Calculated properties

We ran r²SCAN+rVV10 on selenium disulphide (space group #1) and found that its stiffness coefficient c11 is 11.7 GPa, its stiffness coefficient c12 is 9.8 GPa, its stiffness coefficient c13 is 5.9 GPa, its stiffness coefficient c22 is 20.2 GPa, its stiffness coefficient c23 is 5.6 GPa and its stiffness coefficient c33 is 23.0 GPa.